Calculated properties

formula	space group	method	remark	result
rhombohedral CuSn₂Sb	R3m, rhombohedral	DFT (PBEsol)	without LO-TO splitting	highest optical phonon frequency at Γ 168 cm-1
tetragonal LaScCu₂O₂Te₂	P4mm, tetragonal	DFT (r2SCAN)	-	CBM effective mass 0.87 mₑ
Na2LiInBr6	R3	TASK	-	CBM effective mass 1.77 mₑ
orthorhombic NbNi₅	Cmmm, orthorhombic	hybrid DFT (HSE06)	-	cell volume per atom 11.5 Å³/atom